At the DFT-r2SCAN level, solute C at the Σ9 (111)/(-1-15) asymmetric grain boundary ([1-10] tilt axis) in fcc copper (one solute atom per 1.00 nm²) (remark: this method missed its lab check) shows a lowest segregation energy, referenced to an interstitial site in bulk Cu (negative values favour segregation) of -0.67 eV.